1. Mg+Mo co-substituted ZrO2 with the tetragonal P42/nmc structure (cation-site fractions: 6.25% Mg, 6.25% Mo), cell and ions relaxed to zero stress, single Zr28Mg2Mo2O64 SQS cell: r2SCAN+rVV10 mean atomic charge of Mg from Bader analysis 1.78 e, mean atomic charge of Zr from Bader analysis 2.69 e, mean atomic charge of Mo from Bader analysis 2.82 e, mean atomic charge of O from Bader analysis -1.32 e